Calculated properties

| formula | symmetry | system | method | remark | result |
|---|---|---|---|---|---|
| TiW2ReS8 | Pmm2 | - | PBE | - | D(E) averaged from about 0.4 eV below to about 0.4 eV above EF 0.400 states/eV per atom |
| W2CuAl5 | P4/mmm | - | PBEsol | - | D(E) averaged from about 0.4 eV below to about 0.4 eV above EF 0.163 states/eV per atom |
| Bi2FeRuO6 | R3 | - | PBE | - | D(E) averaged from about 0.4 eV below to about 0.4 eV above EF 0.666 states/eV per atom; electron spin polarization in an energy window around EF -20.63 %; largest single-site spin moment (m_max) 3.681 μ_B |
| V6FeNi | Pm-3 | - | WC | - | D(E) averaged from about 0.4 eV below to about 0.4 eV above EF 0.971 states/eV per atom |
| Mg5AlZn2 | Amm2 | - | r2SCAN | - | D(E) averaged from about 0.4 eV below to about 0.4 eV above EF 0.328 states/eV per atom |
| Hf2InC MAX phase | - | substitutional Ag on the In site (Ag_In), on 1 of 8 sublattice sites | PBEsol | - | D(E) averaged from about 0.4 eV below to about 0.4 eV above EF 0.358 states/eV per atom |
| Mo3Re | Pm-3n | - | PBE | - | D(E) averaged from about 0.4 eV below to about 0.4 eV above EF 0.816 states/eV per atom |
| CeMg2Si2-type BaPd2As2 | - | - | WC | - | D(E) averaged from about 0.4 eV below to about 0.4 eV above EF 0.546 states/eV per atom |
| MoP | P3m1 | - | PBEsol | - | D(E) averaged from about 0.4 eV below to about 0.4 eV above EF 0.407 states/eV per atom |
| ZrPt3Si4 | Pm | substitutional Ge on the Si site (Ge_Si) (site 3 of 4), on 1 of 16 sublattice sites | r2SCAN | - | D(E) averaged from about 0.4 eV below to about 0.4 eV above EF 0.420 states/eV per atom |
| MoAlB MAB phase | - | neutral Mo vacancy defect (Vac_Mo), 30-atom supercell | LDA | - | D(E) averaged from about 0.4 eV below to about 0.4 eV above EF 0.290 states/eV per atom |
| TaTiPN | I-4m2 | - | PBE+rVV10L | - | D(E) averaged from about 0.4 eV below to about 0.4 eV above EF 0.630 states/eV per atom |
| Pt3NiGe2Si2 | Pm | - | PBEsol | - | D(E) averaged from about 0.4 eV below to about 0.4 eV above EF 0.292 states/eV per atom |
| ordered TiSi0.75Ge0.25 | Cmmm | - | PBE | - | D(E) averaged from about 0.4 eV below to about 0.4 eV above EF 0.645 states/eV per atom |
| Si5C3 | Pm | substitutional Bi on the Si site (Bi_Si) (site 4 of 5), on 1 of 20 sublattice sites | GFN1-xTB (tight binding) | - | D(E) averaged from about 0.4 eV below to about 0.4 eV above EF 0.214 states/eV per atom |
| IrMoO5 | Amm2 | - | PBEsol | - | D(E) averaged from about 0.4 eV below to about 0.4 eV above EF 0.315 states/eV per atom |
| TiMoSe4 | P-6m2 | - | PBE+D3(BJ) | doubtful: the average over energy may be far from the value at the Fermi level itself, and can even change the other way | D(E) averaged from about 0.4 eV below to about 0.4 eV above EF 0.298 states/eV per atom |
| Ti2HfCN2 | P-3m1 | neutral N self-interstitial (N_i), 24-atom supercell | TPSS | - | D(E) averaged from about 0.4 eV below to about 0.4 eV above EF 0.260 states/eV per atom |
| Mg2Al5 | I4/mmm | substitutional Hg on the Mg site (Hg_Mg), on 1 of 10 sublattice sites | PBE | - | D(E) averaged from about 0.4 eV below to about 0.4 eV above EF 0.363 states/eV per atom |
| TaWSSe3 | P3m1 | neutral Ta vacancy defect (Vac_Ta), 24-atom supercell | r2SCAN | - | D(E) averaged from about 0.4 eV below to about 0.4 eV above EF 0.281 states/eV per atom |
| MoVS4 | P-6m2 | substitutional P on the S site (P_S) (next to 3 Mo), on 1 of 16 sublattice sites | LDA | - | D(E) averaged from about 0.4 eV below to about 0.4 eV above EF 0.460 states/eV per atom; electron spin polarization in an energy window around EF -11.63 %; total spin moment per cell 2.119 μ_B; largest single-site spin moment (m_max) 0.614 μ_B |
| ordered RuGe0.2Si0.8 | R-3m | substitutional Al on the Si site (Al_Si) (8-fold site), with 8.33% aluminum | PBE | - | D(E) averaged from about 0.4 eV below to about 0.4 eV above EF 0.192 states/eV per atom |
| ordered Ta0.75Nb0.25C | R-3m | - | PBE | - | D(E) averaged from about 0.4 eV below to about 0.4 eV above EF 0.329 states/eV per atom |
| GeSb2SeTe3 | R3m | - | PBE | - | D(E) averaged from about 0.4 eV below to about 0.4 eV above EF 0.351 states/eV per atom |
| PtPdSi | F-43m | - | PBE | - | D(E) averaged from about 0.4 eV below to about 0.4 eV above EF 0.418 states/eV per atom |
| Ru2Al3 | I4/mmm | - | optB88-vdW | - | D(E) averaged from about 0.4 eV below to about 0.4 eV above EF 0.304 states/eV per atom |
| CoNiGeSi | Pmm2 | substitutional Cu on the Ni site (Cu_Ni), with 12.5% copper | PBEsol | doubtful: the average over energy may be far from the value at the Fermi level itself, and can even change the other way | D(E) averaged from about 0.4 eV below to about 0.4 eV above EF 0.573 states/eV per atom |
| In4GaTe5 | R-3m | - | PBE | - | D(E) averaged from about 0.4 eV below to about 0.4 eV above EF 0.451 states/eV per atom |
| Ti2CN | Cmmm | substitutional Sn on the Ti site (Sn_Ti) (site 1 of 4), with 12.5% tin | r2SCAN | - | D(E) averaged from about 0.4 eV below to about 0.4 eV above EF 0.303 states/eV per atom |
| TiSSe | P3m1 | substitutional Cl on the Se site (Cl_Se) (site 3 of 3), on 1 of 12 sublattice sites | PBE+D3(BJ) | - | D(E) averaged from about 0.4 eV below to about 0.4 eV above EF 0.313 states/eV per atom |
| TiMo2CrB4 | Amm2 | neutral N interstitial, 24-atom cell | PBE | - | D(E) averaged from about 0.4 eV below to about 0.4 eV above EF 0.501 states/eV per atom; electron spin polarization in an energy window around EF 4.43 %; total spin moment per cell 0.592 μ_B; largest single-site spin moment (m_max) 0.372 μ_B |
| TaW | Pm | - | LDA | - | D(E) averaged from about 0.4 eV below to about 0.4 eV above EF 0.640 states/eV per atom |